Relaxed structures from a DFT study of Zn at the coincidence interface of Ru(0001) with TiN(001)

They can include metastable forms and reference structures, such as a clean host or a free molecule. Learned potentials proposed many of the starting structures, and made any amorphous part.

A slab (N44Ru96Ti44Zn), relaxed in r2SCAN with the first 38 atoms held:
185
Lattice="-2.7043 9.368 0 -10.8172 0 0 0 0 32.19" pbc="T T F"
N -4.201 0.799 12.841
Ti -6.295 1.341 12.812
Ti -3.885 2.95 12.849
N -5.932 3.42 12.803
Ti -7.97 3.885 12.824
Ti -5.561 5.494 12.841
N -7.658 6.037 12.838
N -5.207 7.596 12.832
Ti -7.274 8.098 12.827
N -9.36 8.602 12.834
Ti -2.168 0.465 12.855
N -8.354 1.766 12.853
N -1.807 2.53 12.89
N -10.05 4.297 12.887
Ti -1.456 4.745 12.945
N -3.506 5.061 12.86
Ti -9.691 6.379 12.852
N -11.797 6.827 12.91
Ti -3.165 7.312 12.892
Ti -11.395 8.887 12.901
N -2.778 9.357 12.914
Ti -10.409 2.086 12.95
Ru -7.976 2.171 14.945
Ru -5.228 7.061 14.946
Ru -3.906 0.036 14.987
Ru -2.406 2.287 15.001
Ru -9.383 4.516 14.982
Ru -3.836 4.66 14.959
Ru -7.951 6.779 14.987
Ru -9.302 9.159 14.955
Ru -5.298 2.245 15.125
Ru -6.622 4.506 15.125
Ru -3.728 9.281 15.093
Ru -10.725 6.883 15.151
Ru -2.468 6.917 15.277
Ru -12.013 9.252 15.31
Ru -10.657 2.24 15.373
Ru -11.979 4.565 15.367
N -2.115 0.434 6.516
N -6.3 1.29 6.502
N -10.48 2.142 6.518
N -3.836 2.989 6.509
N -8.022 3.845 6.506
N -1.379 4.692 6.519
N -5.559 5.545 6.503
N -9.744 6.399 6.513
N -3.099 7.245 6.52
N -7.282 8.102 6.501
N -11.465 8.955 6.518
Ti -0.028 0.012 6.684
Ti -4.201 0.86 6.661
Ti -8.398 1.716 6.673
Ti -1.743 2.567 6.682
Ti -5.93 3.415 6.654
Ti -10.116 4.267 6.68
Ti -3.462 5.118 6.676
Ti -7.658 5.971 6.661
Ti -11.831 6.822 6.683
Ti -5.185 7.671 6.668
Ti -9.379 8.53 6.667
N -4.208 0.861 8.631
Ti -6.301 1.29 8.649
N -8.392 1.712 8.649
N -5.929 3.416 8.622
Ti -5.556 5.542 8.648
N -7.65 5.972 8.631
N -5.189 7.674 8.641
Ti -7.281 8.1 8.648
N -9.373 8.526 8.639
N -0.027 0.012 8.661
Ti -2.118 0.436 8.664
Ti -10.481 2.136 8.674
N -1.746 2.567 8.664
Ti -3.837 2.987 8.656
Ti -8.022 3.848 8.653
N -10.112 4.267 8.662
Ti -1.378 4.697 8.676
N -3.466 5.121 8.652
Ti -9.741 6.398 8.662
N -11.831 6.822 8.659
Ti -3.099 7.254 8.673
Ti -11.465 8.948 8.671
Ti -4.198 0.841 10.709
Ti -8.398 1.725 10.735
Ti -5.926 3.421 10.7
Ti -3.467 5.105 10.739
Ti -7.655 5.995 10.707
Ti -5.185 7.648 10.725
Ti -9.379 8.551 10.721
Ti -0.029 0.018 10.756
N -2.116 0.431 10.781
N -6.299 1.293 10.754
N -10.481 2.142 10.817
Ti -1.742 2.575 10.769
N -3.837 2.98 10.771
N -8.021 3.852 10.761
Ti -10.118 4.257 10.772
N -1.377 4.691 10.819
N -5.56 5.54 10.761
N -9.743 6.402 10.78
Ti -11.83 6.813 10.754
N -3.097 7.245 10.8
N -7.282 8.102 10.755
N -11.467 8.955 10.802
Ru -6.584 7.726 17.115
Ru -7.893 0.667 17.226
Ru -5.226 0.674 17.15
Ru -2.515 0.67 17.174
Ru -6.586 2.997 17.207
Ru -3.875 3.025 17.189
Ru -7.925 5.327 17.176
Ru -5.229 5.385 17.166
Ru -9.263 7.672 17.159
Ru -3.891 7.698 17.212
Ru -9.246 3.029 17.276
Ru -10.596 5.373 17.3
Ru -2.55 5.353 17.304
Ru -11.975 7.711 17.339
Ru -10.641 0.678 17.355
Ru -1.199 3.007 17.353
Ru -5.224 2.23 19.332
Ru -6.571 4.577 19.333
Ru -3.901 4.57 19.339
Ru -7.918 6.917 19.32
Ru -5.244 6.921 19.323
Ru -9.266 9.249 19.331
Ru -6.582 9.257 19.317
Ru -10.622 2.249 19.406
Ru -7.921 2.225 19.356
Ru -2.551 2.22 19.355
Ru -11.983 4.588 19.391
Ru -9.27 4.576 19.37
Ru -10.616 6.922 19.377
Ru -2.536 6.924 19.38
Ru -11.97 9.273 19.397
Ru -3.897 9.255 19.364
Ru -10.638 0.673 21.522
Ru -7.919 0.672 21.514
Ru -5.223 0.672 21.476
Ru -2.527 0.676 21.506
Ru -9.277 3.014 21.535
Ru -6.571 3.017 21.484
Ru -3.879 3.019 21.502
Ru -1.175 3.012 21.514
Ru -10.628 5.357 21.522
Ru -7.921 5.362 21.486
Ru -5.228 5.363 21.495
Ru -2.532 5.357 21.499
Ru -11.982 7.694 21.515
Ru -9.27 7.701 21.491
Ru -6.579 7.704 21.48
Ru -3.882 7.7 21.497
Ru -7.915 2.231 23.633
Ru -5.227 2.231 23.644
Ru -2.533 2.232 23.637
Ru -11.989 4.583 23.642
Ru -9.273 4.585 23.636
Ru -6.577 4.576 23.642
Ru -3.88 4.576 23.638
Ru -7.926 6.923 23.641
Ru -5.231 6.917 23.638
Ru -2.527 6.919 23.646
Ru -11.977 9.255 23.64
Ru -9.275 9.258 23.65
Ru -6.583 9.259 23.647
Ru -3.884 9.256 23.638
Ru -10.633 2.237 23.666
Ru -10.627 6.919 23.654
Ru -10.631 0.62 25.696
Ru -7.923 0.668 25.691
Ru -5.221 0.674 25.691
Ru -2.53 0.67 25.692
Ru -9.239 3.04 25.701
Ru -6.576 3.016 25.686
Ru -3.876 3.015 25.688
Ru -1.209 3.037 25.695
Ru -10.634 5.357 25.692
Ru -7.923 5.357 25.686
Ru -5.231 5.351 25.685
Ru -2.52 5.357 25.681
Ru -11.988 7.696 25.687
Ru -9.273 7.696 25.692
Ru -6.574 7.697 25.69
Ru -3.879 7.703 25.684
Zn -10.636 2.229 27.676

A slab (N44Ru96Ti44Zn), relaxed in r2SCAN with the first 38 atoms held:
185
Lattice="-2.7043 9.368 0 -10.8172 0 0 0 0 32.19" pbc="T T F"
N -4.201 0.799 12.841
Ti -6.295 1.341 12.812
Ti -3.885 2.95 12.849
N -5.932 3.42 12.803
Ti -7.97 3.885 12.824
Ti -5.561 5.494 12.841
N -7.658 6.037 12.838
N -5.207 7.596 12.832
Ti -7.274 8.098 12.827
N -9.36 8.602 12.834
Ti -2.168 0.465 12.855
N -8.354 1.766 12.853
N -1.807 2.53 12.89
N -10.05 4.297 12.887
Ti -1.456 4.745 12.945
N -3.506 5.061 12.86
Ti -9.691 6.379 12.852
N -11.797 6.827 12.91
Ti -3.165 7.312 12.892
Ti -11.395 8.887 12.901
N -2.778 9.357 12.914
Ti -10.409 2.086 12.95
Ru -7.976 2.171 14.945
Ru -5.228 7.061 14.946
Ru -3.906 0.036 14.987
Ru -2.406 2.287 15.001
Ru -9.383 4.516 14.982
Ru -3.836 4.66 14.959
Ru -7.951 6.779 14.987
Ru -9.302 9.159 14.955
Ru -5.298 2.245 15.125
Ru -6.622 4.506 15.125
Ru -3.728 9.281 15.093
Ru -10.725 6.883 15.151
Ru -2.468 6.917 15.277
Ru -12.013 9.252 15.31
Ru -10.657 2.24 15.373
Ru -11.979 4.565 15.367
Zn -5.171 7.718 3.731
N -2.114 0.446 6.521
N -6.3 1.291 6.503
N -10.48 2.143 6.518
N -3.836 2.989 6.51
N -8.023 3.845 6.507
N -1.378 4.692 6.521
N -5.559 5.534 6.508
N -9.744 6.399 6.515
N -3.089 7.242 6.525
N -7.292 8.105 6.506
N -11.464 8.956 6.519
Ti -5.184 7.673 6.643
Ti -0.026 0.015 6.682
Ti -4.203 0.864 6.661
Ti -8.396 1.718 6.674
Ti -1.743 2.567 6.684
Ti -5.929 3.417 6.656
Ti -10.117 4.267 6.681
Ti -3.46 5.117 6.675
Ti -7.659 5.969 6.659
Ti -11.831 6.823 6.684
Ti -9.377 8.531 6.668
N -4.208 0.862 8.631
Ti -6.302 1.287 8.65
N -8.392 1.713 8.649
N -5.929 3.418 8.623
Ti -5.555 5.552 8.645
N -7.649 5.972 8.63
N -5.189 7.675 8.64
Ti -7.274 8.099 8.644
N -9.373 8.526 8.64
N -0.028 0.013 8.66
Ti -2.119 0.428 8.661
Ti -10.481 2.137 8.674
N -1.746 2.567 8.664
Ti -3.837 2.988 8.657
Ti -8.022 3.848 8.654
N -10.112 4.268 8.663
Ti -1.376 4.701 8.677
N -3.466 5.122 8.651
Ti -9.739 6.399 8.662
N -11.831 6.824 8.66
Ti -3.105 7.256 8.67
Ti -11.468 8.948 8.672
Ti -4.198 0.842 10.709
Ti -8.397 1.726 10.735
Ti -5.925 3.421 10.7
Ti -3.467 5.105 10.74
Ti -7.655 5.994 10.707
Ti -5.185 7.648 10.727
Ti -9.378 8.552 10.722
Ti -0.029 0.019 10.756
N -2.116 0.432 10.781
N -6.298 1.294 10.754
N -10.481 2.142 10.818
Ti -1.743 2.576 10.769
N -3.837 2.981 10.771
N -8.02 3.853 10.761
Ti -10.119 4.256 10.772
N -1.377 4.691 10.819
N -5.56 5.54 10.761
N -9.742 6.402 10.78
Ti -11.831 6.813 10.755
N -3.096 7.245 10.8
N -7.282 8.102 10.755
N -11.467 8.955 10.802
Ru -6.585 7.727 17.115
Ru -7.893 0.668 17.226
Ru -5.227 0.674 17.151
Ru -2.515 0.671 17.175
Ru -6.587 2.997 17.207
Ru -3.876 3.025 17.189
Ru -7.926 5.329 17.176
Ru -5.229 5.385 17.167
Ru -9.263 7.673 17.159
Ru -3.892 7.699 17.212
Ru -9.245 3.03 17.275
Ru -10.596 5.374 17.3
Ru -2.55 5.353 17.304
Ru -11.975 7.712 17.339
Ru -10.642 0.679 17.355
Ru -1.2 3.008 17.352
Ru -5.225 2.231 19.335
Ru -6.571 4.579 19.335
Ru -3.902 4.572 19.341
Ru -7.919 6.918 19.322
Ru -5.245 6.922 19.325
Ru -9.267 9.25 19.332
Ru -6.583 9.258 19.319
Ru -7.92 2.227 19.357
Ru -2.554 2.221 19.356
Ru -10.623 2.251 19.401
Ru -11.984 4.591 19.391
Ru -9.27 4.578 19.372
Ru -10.617 6.924 19.379
Ru -2.537 6.925 19.382
Ru -11.97 9.272 19.397
Ru -3.899 9.254 19.364
Ru -10.639 0.672 21.512
Ru -7.92 0.674 21.514
Ru -5.223 0.674 21.478
Ru -2.528 0.677 21.505
Ru -9.276 3.017 21.526
Ru -6.573 3.018 21.486
Ru -3.879 3.02 21.506
Ru -1.179 3.015 21.503
Ru -10.63 5.359 21.522
Ru -7.922 5.362 21.489
Ru -5.229 5.364 21.497
Ru -2.531 5.358 21.502
Ru -11.985 7.698 21.519
Ru -9.271 7.701 21.494
Ru -6.58 7.703 21.482
Ru -3.882 7.702 21.499
Ru -7.924 2.237 23.641
Ru -5.229 2.232 23.644
Ru -2.527 2.236 23.645
Ru -9.276 4.58 23.644
Ru -6.579 4.578 23.645
Ru -3.879 4.578 23.641
Ru -10.629 6.923 23.646
Ru -7.928 6.92 23.639
Ru -5.231 6.919 23.638
Ru -2.527 6.92 23.649
Ru -11.985 9.264 23.648
Ru -9.278 9.261 23.639
Ru -6.583 9.259 23.637
Ru -3.88 9.262 23.646
Ru -10.636 2.237 23.65
Ru -11.99 4.578 23.651
Ru -10.633 0.67 25.686
Ru -7.928 0.673 25.688
Ru -5.222 0.673 25.686
Ru -2.529 0.675 25.688
Ru -9.283 3.017 25.69
Ru -6.575 3.016 25.687
Ru -3.88 3.015 25.688
Ru -1.168 3.013 25.687
Ru -10.637 5.359 25.689
Ru -7.926 5.358 25.688
Ru -5.23 5.356 25.689
Ru -2.521 5.359 25.686
Ru -11.986 7.697 25.687
Ru -9.279 7.698 25.688
Ru -6.577 7.698 25.687
Ru -3.877 7.703 25.685

A slab (N44Ru96Ti44Zn), relaxed in r2SCAN with the first 38 atoms held:
185
Lattice="-2.7043 9.368 0 -10.8172 0 0 0 0 32.19" pbc="T T F"
N -4.201 0.799 12.841
Ti -6.295 1.341 12.812
Ti -3.885 2.95 12.849
N -5.932 3.42 12.803
Ti -7.97 3.885 12.824
Ti -5.561 5.494 12.841
N -7.658 6.037 12.838
N -5.207 7.596 12.832
Ti -7.274 8.098 12.827
N -9.36 8.602 12.834
Ti -2.168 0.465 12.855
N -8.354 1.766 12.853
N -1.807 2.53 12.89
N -10.05 4.297 12.887
Ti -1.456 4.745 12.945
N -3.506 5.061 12.86
Ti -9.691 6.379 12.852
N -11.797 6.827 12.91
Ti -3.165 7.312 12.892
Ti -11.395 8.887 12.901
N -2.778 9.357 12.914
Ti -10.409 2.086 12.95
Ru -7.976 2.171 14.945
Ru -5.228 7.061 14.946
Ru -3.906 0.036 14.987
Ru -2.406 2.287 15.001
Ru -9.383 4.516 14.982
Ru -3.836 4.66 14.959
Ru -7.951 6.779 14.987
Ru -9.302 9.159 14.955
Ru -5.298 2.245 15.125
Ru -6.622 4.506 15.125
Ru -3.728 9.281 15.093
Ru -10.725 6.883 15.151
Ru -2.468 6.917 15.277
Ru -12.013 9.252 15.31
Ru -10.657 2.24 15.373
Ru -11.979 4.565 15.367
Zn -1.596 0.797 4.155
N -2.128 0.423 6.537
N -6.297 1.29 6.505
N -10.469 2.152 6.532
N -3.841 2.995 6.519
N -8.023 3.845 6.511
N -1.379 4.693 6.522
N -5.559 5.547 6.507
N -9.742 6.399 6.518
N -3.095 7.238 6.528
N -7.285 8.099 6.504
N -11.463 8.954 6.521
Ti -4.213 0.866 6.654
Ti -8.398 1.721 6.672
Ti -1.745 2.596 6.66
Ti -5.927 3.417 6.656
Ti -10.112 4.265 6.68
Ti -3.463 5.122 6.677
Ti -7.661 5.973 6.661
Ti -11.83 6.815 6.683
Ti -5.183 7.654 6.662
Ti -9.379 8.529 6.666
Ti -2.714 9.366 6.661
Ti -2.109 0.444 8.648
N -4.208 0.861 8.628
Ti -6.305 1.29 8.649
N -8.393 1.714 8.649
N -5.93 3.415 8.624
N -7.651 5.972 8.632
N -5.189 7.674 8.639
Ti -7.278 8.101 8.647
N -9.374 8.527 8.639
N -0.026 0.01 8.657
Ti -10.486 2.129 8.669
N -1.747 2.569 8.659
Ti -3.834 2.981 8.657
Ti -8.022 3.849 8.655
N -10.112 4.267 8.663
Ti -1.377 4.69 8.677
N -3.466 5.122 8.653
Ti -5.558 5.538 8.651
Ti -9.741 6.401 8.664
N -11.831 6.821 8.659
Ti -3.099 7.261 8.674
Ti -11.468 8.951 8.67
Ti -4.196 0.839 10.711
Ti -8.399 1.723 10.736
Ti -5.926 3.419 10.7
Ti -3.467 5.106 10.74
Ti -7.654 5.996 10.707
Ti -5.185 7.648 10.727
Ti -9.376 8.553 10.721
Ti -0.032 0.018 10.757
N -2.117 0.431 10.781
N -6.298 1.293 10.753
N -10.481 2.142 10.817
Ti -1.742 2.576 10.77
N -3.837 2.981 10.771
N -8.021 3.852 10.762
Ti -10.119 4.256 10.773
N -1.377 4.691 10.819
N -5.56 5.541 10.761
N -9.742 6.401 10.781
Ti -11.83 6.814 10.754
N -3.097 7.244 10.801
N -7.281 8.102 10.756
N -11.468 8.954 10.802
Ru -6.584 7.726 17.114
Ru -7.893 0.668 17.226
Ru -5.226 0.674 17.151
Ru -2.514 0.67 17.175
Ru -6.586 2.996 17.207
Ru -3.875 3.024 17.189
Ru -7.926 5.328 17.176
Ru -5.229 5.384 17.167
Ru -9.262 7.672 17.159
Ru -3.892 7.699 17.212
Ru -9.245 3.029 17.275
Ru -10.595 5.374 17.299
Ru -2.55 5.353 17.304
Ru -11.974 7.711 17.338
Ru -10.641 0.678 17.355
Ru -1.2 3.007 17.352
Ru -5.224 2.23 19.334
Ru -6.57 4.578 19.334
Ru -3.901 4.571 19.341
Ru -7.918 6.917 19.322
Ru -5.244 6.921 19.325
Ru -9.266 9.249 19.332
Ru -6.582 9.257 19.318
Ru -10.622 2.25 19.401
Ru -7.92 2.226 19.357
Ru -2.553 2.22 19.355
Ru -11.983 4.59 19.391
Ru -9.269 4.577 19.371
Ru -10.616 6.923 19.378
Ru -2.536 6.924 19.381
Ru -11.969 9.271 19.397
Ru -3.898 9.253 19.364
Ru -10.638 0.671 21.511
Ru -7.919 0.673 21.513
Ru -5.222 0.673 21.478
Ru -2.527 0.675 21.505
Ru -9.275 3.015 21.526
Ru -6.572 3.017 21.485
Ru -3.877 3.019 21.505
Ru -1.178 3.013 21.503
Ru -10.629 5.358 21.521
Ru -7.921 5.361 21.488
Ru -5.228 5.362 21.496
Ru -2.53 5.357 21.501
Ru -11.983 7.697 21.518
Ru -9.269 7.7 21.493
Ru -6.578 7.702 21.482
Ru -3.881 7.701 21.499
Ru -10.635 2.236 23.65
Ru -7.922 2.235 23.641
Ru -5.227 2.231 23.643
Ru -2.526 2.234 23.644
Ru -11.988 4.576 23.65
Ru -9.275 4.578 23.644
Ru -6.577 4.576 23.644
Ru -3.877 4.576 23.64
Ru -10.627 6.921 23.646
Ru -7.927 6.919 23.639
Ru -5.229 6.918 23.638
Ru -2.526 6.919 23.648
Ru -11.984 9.262 23.647
Ru -9.276 9.26 23.639
Ru -6.581 9.257 23.637
Ru -3.878 9.26 23.645
Ru -10.631 0.668 25.685
Ru -7.926 0.671 25.687
Ru -5.221 0.671 25.686
Ru -2.527 0.673 25.687
Ru -9.281 3.015 25.69
Ru -6.573 3.014 25.686
Ru -3.878 3.013 25.688
Ru -1.167 3.011 25.686
Ru -10.635 5.357 25.689
Ru -7.924 5.356 25.687
Ru -5.229 5.354 25.688
Ru -2.519 5.358 25.685
Ru -11.985 7.695 25.686
Ru -9.277 7.696 25.687
Ru -6.576 7.696 25.686
Ru -3.876 7.701 25.685

A slab (N44Ru96Ti44Zn), relaxed in r2SCAN with the first 38 atoms held:
185
Lattice="-2.7043 9.368 0 -10.8172 0 0 0 0 32.19" pbc="T T F"
N -4.201 0.799 12.841
Ti -6.295 1.341 12.812
Ti -3.885 2.95 12.849
N -5.932 3.42 12.803
Ti -7.97 3.885 12.824
Ti -5.561 5.494 12.841
N -7.658 6.037 12.838
N -5.207 7.596 12.832
Ti -7.274 8.098 12.827
N -9.36 8.602 12.834
Ti -2.168 0.465 12.855
N -8.354 1.766 12.853
N -1.807 2.53 12.89
N -10.05 4.297 12.887
Ti -1.456 4.745 12.945
N -3.506 5.061 12.86
Ti -9.691 6.379 12.852
N -11.797 6.827 12.91
Ti -3.165 7.312 12.892
Ti -11.395 8.887 12.901
N -2.778 9.357 12.914
Ti -10.409 2.086 12.95
Ru -7.976 2.171 14.945
Ru -5.228 7.061 14.946
Ru -3.906 0.036 14.987
Ru -2.406 2.287 15.001
Ru -9.383 4.516 14.982
Ru -3.836 4.66 14.959
Ru -7.951 6.779 14.987
Ru -9.302 9.159 14.955
Ru -5.298 2.245 15.125
Ru -6.622 4.506 15.125
Ru -3.728 9.281 15.093
Ru -10.725 6.883 15.151
Ru -2.468 6.917 15.277
Ru -12.013 9.252 15.31
Ru -10.657 2.24 15.373
Ru -11.979 4.565 15.367
Zn -7.477 4.214 4.146
N -2.113 0.433 6.521
N -6.296 1.282 6.51
N -10.483 2.14 6.521
N -3.834 2.987 6.513
N -8.038 3.832 6.526
N -1.378 4.692 6.524
N -5.545 5.556 6.518
N -9.749 6.405 6.522
N -3.099 7.245 6.525
N -7.281 8.102 6.504
N -11.466 8.957 6.523
Ti -5.907 3.398 6.631
Ti -7.661 6.001 6.639
Ti -0.031 0.013 6.684
Ti -4.2 0.851 6.661
Ti -8.396 1.7 6.668
Ti -1.745 2.566 6.682
Ti -10.125 4.271 6.674
Ti -3.463 5.125 6.674
Ti -11.828 6.824 6.684
Ti -5.181 7.669 6.668
Ti -9.38 8.533 6.668
N -4.208 0.859 8.631
N -8.391 1.713 8.646
N -5.927 3.414 8.618
Ti -8.013 3.855 8.636
Ti -5.564 5.533 8.643
N -7.651 5.973 8.626
N -5.189 7.674 8.642
Ti -7.28 8.092 8.649
N -9.373 8.527 8.641
N -0.028 0.012 8.662
Ti -2.117 0.44 8.667
Ti -6.301 1.298 8.65
Ti -10.479 2.137 8.674
N -1.747 2.569 8.664
Ti -3.839 2.99 8.654
N -10.112 4.266 8.659
Ti -1.38 4.697 8.677
N -3.467 5.123 8.652
Ti -9.739 6.392 8.663
N -11.831 6.821 8.66
Ti -3.099 7.256 8.676
Ti -11.467 8.944 8.675
Ti -4.198 0.842 10.709
Ti -8.398 1.724 10.737
Ti -5.929 3.421 10.7
Ti -3.469 5.104 10.74
Ti -7.654 5.995 10.708
Ti -5.186 7.647 10.726
Ti -9.378 8.551 10.722
Ti -0.029 0.019 10.756
N -2.116 0.431 10.782
N -6.299 1.292 10.754
N -10.48 2.142 10.818
Ti -1.74 2.577 10.769
N -3.838 2.98 10.77
N -8.021 3.851 10.761
Ti -10.116 4.256 10.774
N -1.376 4.691 10.818
N -5.56 5.541 10.761
N -9.742 6.402 10.781
Ti -11.83 6.812 10.755
N -3.097 7.244 10.801
N -7.282 8.102 10.756
N -11.467 8.956 10.803
Ru -6.584 7.726 17.114
Ru -7.893 0.668 17.226
Ru -5.226 0.674 17.151
Ru -2.515 0.67 17.175
Ru -6.586 2.996 17.206
Ru -3.875 3.024 17.189
Ru -7.926 5.328 17.176
Ru -5.229 5.384 17.166
Ru -9.262 7.672 17.159
Ru -3.892 7.699 17.212
Ru -9.245 3.029 17.275
Ru -10.596 5.373 17.3
Ru -2.55 5.353 17.304
Ru -11.974 7.711 17.338
Ru -10.642 0.678 17.354
Ru -1.2 3.007 17.352
Ru -5.224 2.23 19.334
Ru -6.57 4.578 19.334
Ru -3.901 4.57 19.341
Ru -7.918 6.917 19.322
Ru -5.244 6.921 19.325
Ru -9.266 9.249 19.332
Ru -6.583 9.257 19.318
Ru -10.622 2.25 19.401
Ru -7.92 2.226 19.357
Ru -2.553 2.22 19.355
Ru -11.984 4.59 19.391
Ru -9.269 4.577 19.371
Ru -10.617 6.923 19.378
Ru -2.536 6.924 19.381
Ru -11.97 9.271 19.397
Ru -3.898 9.253 19.364
Ru -10.638 0.671 21.511
Ru -7.919 0.672 21.513
Ru -5.222 0.673 21.478
Ru -2.527 0.675 21.505
Ru -9.275 3.015 21.526
Ru -6.572 3.017 21.485
Ru -3.878 3.019 21.505
Ru -1.178 3.013 21.503
Ru -10.629 5.358 21.521
Ru -7.921 5.361 21.488
Ru -5.228 5.362 21.496
Ru -2.53 5.357 21.501
Ru -11.984 7.697 21.518
Ru -9.27 7.7 21.493
Ru -6.579 7.702 21.482
Ru -3.882 7.701 21.499
Ru -10.635 2.236 23.65
Ru -7.923 2.235 23.64
Ru -5.227 2.231 23.643
Ru -2.526 2.234 23.644
Ru -11.989 4.576 23.65
Ru -9.275 4.578 23.643
Ru -6.577 4.576 23.644
Ru -3.878 4.576 23.64
Ru -10.628 6.921 23.646
Ru -7.927 6.919 23.639
Ru -5.23 6.917 23.638
Ru -2.526 6.918 23.648
Ru -11.984 9.262 23.647
Ru -9.277 9.26 23.639
Ru -6.582 9.257 23.637
Ru -3.879 9.26 23.645
Ru -10.631 0.668 25.685
Ru -7.926 0.671 25.688
Ru -5.221 0.671 25.686
Ru -2.527 0.673 25.687
Ru -9.281 3.015 25.69
Ru -6.573 3.014 25.686
Ru -3.879 3.013 25.688
Ru -1.167 3.011 25.686
Ru -10.636 5.357 25.689
Ru -7.925 5.356 25.687
Ru -5.229 5.354 25.688
Ru -2.52 5.357 25.685
Ru -11.985 7.695 25.686
Ru -9.277 7.696 25.687
Ru -6.576 7.696 25.686
Ru -3.876 7.701 25.685
